Relaxed structures from a DFT study of Rh on Ga's site in InGaZnO4 (P2/m); Ga and Zn ordered in rows

They can include metastable forms, forms that only their symmetry keeps from distorting, and reference structures, such as a clean host or a free molecule. Many lattices were held, and may come from another functional. Learned potentials proposed many of the starting structures, and made any amorphous part.

A supercell with the defect (23 Ga, 24 In, 96 O, 1 Rh and 24 Zn atoms, charge -1, net moment 3 μB), relaxed in HSE06:
168
Lattice="-6.6269 -7.6318 8.5523 -6.6422 7.5823 -8.6074 -3.3892 -9.5682 -8.6349" pbc="T T T"
O -9.96 -2.185 -15.09
O -13.34 -5.797 -12.836
O -6.699 -5.779 -12.793
O -8.365 -2.919 -12.794
O -9.999 -5.762 -12.709
O -11.642 -2.908 -12.68
O -8.32 2.792 -12.658
O -10.02 -0.073 -12.586
In -11.675 -4.833 -11.712
In -8.359 -4.822 -11.694
In -6.695 -1.961 -11.677
In -10.009 -1.976 -11.617
In -8.349 0.891 -11.607
O -11.687 -6.744 -10.721
O -6.729 -3.872 -10.681
O -8.376 -6.717 -10.578
O -10.012 -3.885 -10.551
O -8.331 -1.047 -10.622
Zn -11.673 -6.749 -8.73
Zn -6.7 -3.845 -8.698
Zn -8.34 -1.006 -8.655
Ga -14.97 -6.742 -8.63
Ga -8.373 -6.741 -8.631
Zn -5.043 -6.692 -8.617
Ga -10.025 -3.891 -8.609
Ga -5.028 -0.994 -8.603
Ga -6.678 1.859 -8.586
O -13.349 -7.769 -8.532
O -6.79 -7.729 -8.472
O -8.408 -4.856 -8.415
O -4.983 -4.707 -8.361
O -10.062 -2.006 -8.401
O -6.716 3.74 -8.391
O -9.972 -7.665 -8.338
O -11.629 -4.811 -8.319
O -6.623 -1.909 -8.282
O -8.28 0.939 -8.285
O -14.837 -6.667 -6.643
O -13.381 -9.637 -6.489
O -6.744 -9.602 -6.46
O -8.409 -6.752 -6.466
O -5.174 -6.558 -6.473
O -10.046 -3.904 -6.461
O -11.69 -1.029 -6.454
O -9.957 -9.554 -6.36
O -11.592 -6.708 -6.366
O -3.415 -3.867 -6.424
O -5.048 -1.001 -6.424
O -6.696 1.846 -6.439
O -8.357 4.68 -6.438
O -13.244 -3.832 -6.348
O -6.639 -3.785 -6.334
O -8.272 -0.954 -6.34
O -9.923 1.889 -6.34
O -4.893 4.731 -6.315
Ga -14.958 -10.596 -6.189
Ga -8.342 -10.524 -6.169
Ga -9.994 -7.676 -6.168
Ga -11.649 -4.829 -6.169
Zn -11.675 -10.549 -6.107
Zn -5.046 -10.537 -6.059
Zn -13.305 -7.704 -6.092
Zn -6.706 -7.666 -6.053
Rh -3.357 -7.65 -6.105
Zn -8.329 -4.819 -6.081
Ga -5.035 -4.755 -6.131
Zn -9.987 -1.964 -6.074
Ga -6.652 -1.916 -6.143
Ga -8.301 0.93 -6.14
Zn -6.637 3.792 -6.059
Zn -3.345 -1.932 -6.045
Zn -4.987 0.932 -6.042
O -8.343 -10.526 -4.227
O -10 -7.676 -4.222
O -11.65 -4.836 -4.225
O -5.016 -4.797 -4.18
O -13.293 -1.967 -4.212
O -6.658 -1.934 -4.199
O -8.302 0.923 -4.206
O -9.997 -13.396 -4.087
O -11.651 -10.53 -4.12
O -13.308 -7.671 -4.103
O -6.651 -7.646 -4.065
O -8.302 -4.801 -4.091
O -9.956 -1.95 -4.096
O -3.311 -1.916 -4.058
O -11.611 0.917 -4.061
O -4.959 0.953 -4.061
In -11.668 -12.445 -3.096
In -8.347 -12.429 -3.099
In -10.001 -9.576 -3.125
In -6.681 -9.564 -3.087
In -11.655 -6.73 -3.107
In -8.331 -6.716 -3.089
In -13.302 -3.879 -3.117
In -9.979 -3.867 -3.103
In -6.661 -3.846 -3.081
In -3.348 -3.833 -3.066
In -11.626 -1.009 -3.071
In -8.304 -0.993 -3.1
In -4.99 -0.974 -3.077
In -9.952 1.867 -3.071
In -6.636 1.884 -3.076
In -5.02 -6.697 -3.007
In -1.671 -0.968 -3.027
In -3.317 1.893 -3.023
O -11.711 -14.35 -2.092
O -6.697 -11.479 -2.102
O -8.364 -8.633 -2.095
O -10.007 -5.784 -2.101
O -11.652 -2.949 -2.111
O -5.027 -2.886 -2.072
O -6.666 -0.038 -2.082
O -8.311 -14.312 -1.995
O -10 -11.454 -2.019
O -11.648 -8.628 -1.989
O -13.296 -5.777 -1.975
O -3.377 -5.706 -2.016
O -8.31 -2.899 -1.972
O -9.931 -0.056 -2.001
O -5.054 -8.626 -1.906
O -6.677 -5.744 -1.946
O -1.677 -2.888 -1.938
O -3.342 -0.025 -1.949
Ga -10.01 -11.463 -0.075
Zn -6.688 -11.462 -0.114
Zn -8.328 -8.611 -0.111
Zn -9.967 -5.771 -0.115
Zn -11.608 -2.928 -0.124
Zn -4.997 -2.88 -0.088
Ga -9.944 -0.061 -0.054
Zn -6.636 -0.028 -0.098
Ga -5.038 -8.612 0.017
Ga -6.678 -5.755 0.001
Zn -3.355 -5.726 -0.045
Ga -8.313 -2.909 -0.027
Ga -1.694 -2.874 0.007
Zn -13.251 -0.068 -0.042
Ga -3.343 -0.026 -0.001
O -9.935 -15.252 0.109
O -8.408 -12.406 0.089
O -10.044 -9.585 0.168
O -11.691 -6.746 0.162
O -5.07 -6.727 0.195
O -6.705 -3.875 0.183
O -11.502 -1.01 0.206
O -8.337 -1.032 0.182
O -1.757 -1.008 0.165
O -6.638 -9.534 0.315
O -8.27 -6.684 0.284
O -9.9 -3.843 0.272
O -3.296 -3.788 0.323
O -4.942 -0.949 0.315
O -6.696 -5.764 2.148
O -8.331 -2.92 2.146
O -8.255 -8.564 2.264
O -9.889 -5.727 2.251
O -4.928 -2.839 2.278
Zn -8.326 -12.402 2.512
Ga -6.647 -9.541 2.455
Ga -8.284 -6.692 2.484
Ga -9.917 -3.852 2.456
Ga -3.314 -3.808 2.47
Zn -4.997 -6.679 2.572
Zn -6.634 -3.833 2.57
O -8.287 -6.687 4.418
In -6.625 -5.729 5.615
O -6.654 -7.676 6.538
